First-principles data

Compound, Space group, System, Method, E_vac − E_F [eV]
(10-11)-oriented Nb₁₀Ge₇ surface, #162, 8.4 Å film, HSE06, 3.85
(11-20)-oriented LuLaO₂ surface, #166, 8.4 Å film, HSE06, 3.00
(1 0 1)-oriented U₂N₂Te surface, #139, 7.3 Å film, r2SCAN, 2.36
Co4Al5Si, C2/m, "(010) surface, 5.9 Å film", r²SCAN-L, 4.65
Nb₆CN₂, -, "film, in (10-10) orientation,, about 9 Å thick (on the ordered crystal's own axes), with Ti for the outermost Nb", PBEsol, 3.07
(1 1 0)-oriented MnFe₃PtNi₃ surface, #99, 9.2 Å film, WC, 4.44
(1 1 0)-oriented V₅Cr₄ surface, #139, 12.3 Å film, LDA, 5.10
(1 1 0)-oriented CaMgLaAg surface, #99, 10.6 Å film, r2SCAN, 3.02
BaAuNiSn2, P4/nmm, "(100) surface, 4.7 Å film", r2SCAN, 2.83
(0001)-oriented Sc₄Ir₃ surface, #166, 21.9 Å film, r²SCAN+SOC, 2.88
Ag₅Al, -, "film, in (10-10) orientation,, about 9 Å thick ({11-20} on the underlying hexagonal axes), with Au for the outermost Ag", r2SCAN, 4.86
CaPd₄In₂, -, "film, in (100) orientation,, about 8 Å thick (on the ordered crystal's own axes), with Pb for the outermost In", r2SCAN, 4.26